B-decorated C54 TiSi2(001)/C54 TiSi2(001) interface (6.8 B atoms nm⁻²), bottom → top, 0° between close-packed rows, axes a < b < c
functional: DFT (r2SCAN)
remark: an idealized interface; a lower structure may exist
net Bader charge per unit area of the B: -16.4 e/nm²

fcc Ir(111)/B (3.5 atoms/nm²)/fcc Ir(111) interface, stacking from bottom to top, close-packed rows parallel, leads aligned
functional: DFT (r2SCAN)
remark: an idealized interface
net Bader charge per unit area of the B: 1.0 e/nm²

MnP-type NiSi(010)–B–MnP-type NiSi(010) junction with 7 B atoms per nm², bottom-up layer sequence, 0° between close-packed rows
functional: DFT (r2SCAN)
remark: an idealized interface
net Bader charge per unit area of the B: -4.2 e/nm²